First-principles data

Compound  Case  Functional  Remark  Result
Si(100)-(2×1), with one H on each dimer atom  (dimethylamino)trimethylsilane adsorbed, 1.18 nm² cell  optB88-vdW//r2SCAN+rVV10  not checked against measurements  molecular adsorption energy (negative if bound) -0.61 eV
the reaction SiCl3* → SiCl2* + Cl* on Si/Ti-terminated C54-TiSi2(131) (axes a < b < c)  -  rev-vdW-DF2  this method missed its lab check  activation barrier from the adsorbed reactant 0.05 eV
NH₂/NH₃-terminated AlN(0001), with NH₂ on 3/4 and NH₃ on 1/4 of the topmost Al atoms  reaction N-H* + Ru(PhEt)(Et-chd) → N-Ru(Et-chd)(PhEt·H)* (Ru(PhEt)(Et-chd) = (1-ethyl-1,4-cyclohexadiene)(ethylbenzene)ruthenium), slab cell with a surface area of 1.00 nm²  HSE06-D3(BJ)//r2SCAN+rVV10  r2SCAN+rVV10 missed its lab check on barriers; a lower path may exist; crowded by its periodic images; the polar slab has an unscreened field  activation barrier (from the adsorbed state) 3.21 eV; transition-state energy (relative to the separated reactants) 2.26 eV
wurtzite GaN with Zn on 16.7% of the cation sites and Ti on 16.7% of the cation sites  (0001) film at +2% biaxial strain, one quasi-random Ga32Zn8Ti8N48 cell, single domain  r2SCAN+rVV10  not checked against measurements  piezoelectric constant e33 1.41 C/m²; piezoelectric constant e31 -0.21 C/m²; piezoelectric constant e15 -0.13 C/m²; piezoelectric constant e31,f of a clamped film -0.74 C/m²
clean Si(001)-(2×1) surface with one Sb substituted just below the reaction site  reaction SiH4(g) → SiH3* + H* (dissociative adsorption) at the two atoms of one dimer (bare Si and bare Si), lateral cell area of 2.36 nm²  r2SCAN+rVV10  not checked against measurements  adsorption energy before reaction (negative if bound) -0.35 eV; reaction energy (from the separated reactants to the product) -2.02 eV
gas-phase reaction Mo2Cl10 → 2 MoCl5  -  RPBE//PBE0-D3(BJ)  not checked against measurements; a ground state's spin is unsure  dissociation enthalpy at 298 K -29.2 kJ/mol
an interstitial O2 molecule in amorphous In-Ga-Zn oxide (In:Ga:Zn = 4:1:1)  at a site beside a void where it rests at charge 0 as a triplet O2 molecule, with O bonded to no metal, and O bonded to In at 2.59 Å  HISS  a learned potential made the glass; not checked against measurements, and a related check on crystals missed; one site in one model  effective correlation energy U 0.69 eV
a-WO₃ surface (4.1 OH nm⁻²) representing the native oxide of tungsten  reaction Mo(NtBu)2(NMe2)2 → Mo(NtBu)2(NMe2)* + NMe2* (Mo(NtBu)2(NMe2)2 = bis(tert-butylimido)bis(dimethylamido)molybdenum), 1.46 nm² supercell, gas pressure 10 Pa  transition-state theory on HSE06-D3(BJ)//r2SCAN+rVV10  r2SCAN+rVV10 missed its lab check on sticking probabilities; a lower path may exist; one patch of a glass that a learned potential made; the product can fall back, so it assumes a further step that takes 1 s; with estimated vibrations  log10 of the net rate per site in s⁻¹, ignoring competing reactions (150 °C) -1.7; log10 of the net rate per site in s⁻¹, ignoring competing reactions (250 °C) -4.8; log10 of the net rate per site in s⁻¹, ignoring competing reactions (350 °C) -6.9; log10 of the net rate per site in s⁻¹, ignoring competing reactions (450 °C) -8.4